Compound, Case, Functional, Remark, Mo-N bond length within the adsorbate [Å], N-O bond length within the adsorbate [Å]
MoCp(CO)2(NO) adsorbed on Mo(321) precovered with 10.8 NH per nm², slab cell with a surface area of 1.67 nm², rev-vdW-DF2, the surface itself rearranges; an adsorbed state may be short-lived; it may split as it lands, 1.94, 1.30